Calculated properties

We ran r²SCAN+rVV10 on AgSi3As5 in P2/c and found that its magnetic moment is 0.00 μB/atom.
We ran HSE on FeOsO4 in P2/c and found that its computed Eg (direct) is 1.64 eV.